Task: estimate the r2SCAN+rVV10 result for one He atom in amorphous SiOₓ with x = 1.5 (modelled as Si44O66) (at one cell's bottleneck, in a ring of 8 Si and 7 O atoms, centred 1.93 Å from the nearest atom of the undisturbed glass, closest contact He to O 2.25 Å, at the transition state) (remark: the glass is a bond-switching model).
Answer: Bader atomic charge Q(He) -0.02 e, maximum displacement magnitude among the glass matrix atoms 0.34 Å and ΔE_strain of the amorphous host 0.17 eV

Q: What does r2SCAN give for He interstitial at the (111) CTB in Pt (space group Fm3̄m, cubic)?
A: The helium Bader net charge at the most energetically favourable site within the fault is -0.07 e, the d_min(He–X) at the minimum-energy site in the fault, X = any neighbouring atom is 2.007 Å, the net atomic charge of He from Bader analysis, far from the fault is -0.06 e, the distance between He and its closest neighboring atom, far from the fault is 1.825 Å and the V_rel (far from the fault) is 10.2 Å3.